Simulation summary

* HfTaNb (space group P3m1, trigonal): PBEsol density 13.35 g/cm³, mean distance to the nearest neighbour 2.839 Å, lattice constant a 4.697 Å, lattice constant c 2.945 Å, mean distance from the Hf site to its 14 nearest neighbours 3.081 Å